First-principles data

Compound; Space group; System; Method; Remark; Result
ZrZn2Sb; I-4m2, No. 119; (100) surface plane, d_slab = 4.0 Å; DFT-r2SCAN; -; N(E) within ~0.2 eV of EF 0.547 states/eV per atom
Ti2Pd2Ag; P4/mbm; -; DFT-PBEsol; -; "N(E) within ~0.2 eV of EF 1.016 states/eV per atom; Voigt–Reuss–Hill shear modulus 45.25 GPa; E_Hill 123.7 GPa; single-crystal elastic constant C11 202.5 GPa; single-crystal elastic constant C12 127.2 GPa; single-crystal elastic constant C13 135.2 GPa"
CoNiAs; F-43m, No. 216; (110) surface plane, d_slab = 5.7 Å; r2SCAN+rVV10; -; N(E) within ~0.2 eV of EF 0.644 states/eV per atom
CoPt4Cu5; P-1, No. 2; (001) surface plane, d_slab = 11.3 Å; DFT-r2SCAN; -; "N(E) within ~0.2 eV of EF 0.578 states/eV per atom; spin polarization around the Fermi energy -27.74 %; largest local spin magnetic moment μ_spin 2.270 μB"
HfWTi2O8; Cmmm, No. 65; (100) surface plane, d_slab = 9.9 Å; r2SCAN+D3(BJ)-ATM; doubtful: the cells may differ in a second way, such as a distortion that only some of them made, so their differences needn't come from the stated change; N(E) within ~0.2 eV of EF 0.367 states/eV per atom
InSb2Te4; R-3m; -; HSE06+D3(BJ); -; N(E) within ~0.2 eV of EF 0.377 states/eV per atom
AuSn4; -; (001) film, about 10 Å thick, with Ag for the outermost Sn; DFT-PBEsol; -; N(E) within ~0.2 eV of EF 0.470 states/eV per atom
Li2NbF6; P-31m, No. 162; (10-10) surface plane, d_slab = 8.6 Å; DFT-r2SCAN; -; N(E) within ~0.2 eV of EF 1.478 states/eV per atom
CoPt2Ni; R-3m, No. 166; (11-20) surface plane, d_slab = 8.0 Å; DFT-r2SCAN; -; "N(E) within ~0.2 eV of EF 0.936 states/eV per atom; spin polarization around the Fermi energy -68.54 %; largest local spin magnetic moment μ_spin 2.226 μB"
AgIn4; I4/m, No. 87; (100) surface plane, d_slab = 10.3 Å; HISS; doubtful; N(E) within ~0.2 eV of EF 0.279 states/eV per atom
Sr2Pd; I4/mcm; (101) surface, 10.1 Å film; DFT-PBEsol; -; N(E) within ~0.2 eV of EF 0.617 states/eV per atom
AlSnS2; I4/mcm, No. 140; -; DFT (LDA); -; N(E) within ~0.2 eV of EF 0.327 states/eV per atom
YCu2Ga2; P4/nmm, No. 129; -; r2SCAN+SOC; -; N(E) within ~0.2 eV of EF 0.440 states/eV per atom
SrCa2Ir; Cmcm; -; DFT-HSE06; -; N(E) within ~0.2 eV of EF 0.467 states/eV per atom
orthorhombic PtSi; Pnma; (001) surface, 11.8 Å film; r2SCAN+rVV10; -; N(E) within ~0.2 eV of EF 0.261 states/eV per atom
TaCo3; P63/mmc, No. 194; (0001) surface plane, d_slab = 8.2 Å; SOGGA; -; "N(E) within ~0.2 eV of EF 0.891 states/eV per atom; spin polarization around the Fermi energy -74.77 %; largest local spin magnetic moment μ_spin 1.084 μB"